First-principles data

compound & space group & system & observed & theory & remark & static dielectric constant ε$_{0}$ \\
\hline
rutile MgF2 & P42/mnm & +1.5% biaxial strain in the (001) plane & unstrained MgF2 (P42/mnm): static permittivity = 5.5 & PBE & - & 6 \\
α-In$_{2}$CdSe$_{4}$ & - & [110], [001] shear strain component = +4.5% & - & PBEsol & doubtful & 12 \\